Calculated properties

At the SevenNet-0 (machine-learned potential) level, trigonal ZnHgSTe (P3m1, No. 156) shows a K$_{0}$ of 43 GPa.
According to PET-MAD-S 1.6 (machine-learned potential), cubic Zn$_{3}$MgS$_{4}$ (P$\bar{4}$3m, No. 215) (-1.5% (111) biaxial strain, out-of-plane dimension fixed) has a strain-induced change in total energy of 4.870 meV per atom and a mean in-plane stress (negative in compression) of -2.663 GPa.
At the HSE06 level, a sheet of MoW$_{2}$S$_{6}$ shows a valence band maximum below the vacuum level of 6.17 eV.
At the PET-OMat-S (machine-learned potential) level, tetragonal PtLa$_{2}$O$_{4}$ (I4/mmm, No. 139) shows a cell volume per atom of 15.2 Å³ per atom.